DFT results

| Compound | Theory | Remark | Metal work function after separation from the dielectric [eV] |
|---|---|---|---|
| crystalline HfZrN2 on amorphous HfO2 with 7 O/nm² between them | DFT-r2SCAN | a learned potential made the glass | 5.329 |